Calculated properties

1. Al₂O₃ on the cation-terminated (001) face of In₀.₅Ga₀.₅As, O atom (bonded to 2 Al at 1.73 to 1.83 Å with an angle of 131°; 4.6 Å from the defect's centre; 2.7 Å into the amorphous Al2O3 from the interface) at an As vacancy (charge +3; 1.9 Å into the In0.5Ga0.5As from the interface) in a stack: PBEsol ΔSCF on HSE06 geometries (remark: atoms' shifts narrowly missed their lab check; one small model of the interface; the alloy is an ordered stand-in; includes a wider rearrangement of the stack; a bond of the stack has broken; not converged with the cell's size) core-level shift (CLS) of O 1s from its mean binding energy inside the pristine (defect-free) amorphous Al₂O₃ -0.79 eV, oxygen 1s chemical shift excluding final-state screening, referred to the average photoemission line inside the amorphous Al₂O₃ film without the defect -0.28 eV
2. glassy Ga₂O₃, O atom (neighbours Ga at 1.87 Å (which has 4 O), Ga at 1.88 Å (4 O), Ga at 1.92 Å (4 O); 3.11 Å from the defect) at an O vacancy holding one H (charge +1; as H on metal; the missing O was bonded to 3 Ga; nearest metals Ga at 1.9 Å, Ga at 2.2 Å, Ga at 2.3 Å, Ga at 3.3 Å and Ga at 3.7 Å): HSE06 ΔSCF on r²SCAN geometries (remark: not checked against measurements; a learned potential made the glass; without the cell's charged background, about 0.2 eV higher per unit of positive charge) O 1s core-level binding energy shift relative to the O average in the defect-free film 0.79 eV